Calculated properties

Compound	Space group	System	Functional	Remark	Result
alpha-Al2O3	R-3c	F on O's site next to Y on Al's site, in its lowest form at each charge	DD-r2SCAN	its two charges lie on unlike sites or axes; not checked against measurements	(1+/1-) CTL above the VBM 8.31 eV; pressure coefficient of the (+1/-1) charge transition level with respect to the valence band edge 13 meV/GPa; pressure coefficient of the energy separation from the (+1/-1) level up to the CBM 37 meV/GPa
ordered Hf0.5Zr0.5O2	Pc	N_O center, on the O site with 2 Hf + 1 Zr neighbours at a mean 2.11 Å, net spin 1 μB at charge +2 and 0 μB at charge +1, in a metastable form at charge +2	HISS	this method missed its lab check	(2+/1+) CTL above the VBM 2.19 eV; (2+/1+) CTL below the CBM 4.30 eV
alpha-quartz SiO2	P3221	C on O's site next to a vacancy of O, net spin 1 μB at charge +1 and 2 μB at charge 0	HSE06	the spin is unsure	(1+/0) CTL above the VBM 3.73 eV; donor ionization energy (1+/0) 4.09 eV
zinc-blende AlP	-	Br_P center	HSE06	a less sure level; may be too deep	(2+/1+) CTL above the VBM 1.83 eV; (2+/1+) CTL below the CBM 0.46 eV; (1+/0) CTL above the VBM 2.18 eV; donor ionization energy (1+/0) 0.11 eV
monoclinic ordered In0.125Al0.875N	Cm	Sc_Al center, an ordered alloy, on the 2a site with 4 N neighbours at a mean 1.91 Å	r2SCAN with HSE06 band edges + a polaron self-interaction correction	less sure for a partly filled d or f shell; may be too deep; a charge may not be stable; the host's gap may be too narrow	(1+/0) CTL above the VBM 0.11 eV; donor ionization energy (1+/0) 4.42 eV
zinc-blende GaAs	F-43m	Sn_Ga-Vac_Ga complex, net spin 2 μB at charge 0 and 1 μB at charge -1	HSE06	-	acceptor ionization energy (0/1-) 0.30 eV; (0/1-) CTL below the CBM 1.05 eV
zinc-blende ZnS	F-43m	H on S's site	HSE06	the host's gap may be too narrow; this method missed its lab check	(1+/1-) CTL above the VBM 2.55 eV; (1+/1-) CTL below the CBM 0.82 eV
ceria (CeO2)	Fm-3m	Cu on Ce's site	r2SCAN with HSE06 band edges	less sure for a partly filled d or f shell; r2SCAN misplaces the host's 4f levels; the host's gap may be too narrow; this method missed its lab check	(2+/1-) CTL above the VBM 1.33 eV; (2+/1-) CTL below the CBM 2.29 eV